Computed values

We ran PBE0-D3(BJ)//ωB97X-D3(BJ) on gaseous NiO2 (name: nickel dioxide) (remark: a ground state's spin is unsure) and found that its EA_adiab is 3.20 eV.